| formula | symmetry | functional | electrons per atom (filled shells, Cl 3p) | band centre from the valence band top (filled shells, Cl 3p) [eV] |
|---|---|---|---|---|
| Cu6IrO8Cl | Fm-3m | r²SCAN+U | 5.7 | -2.16 |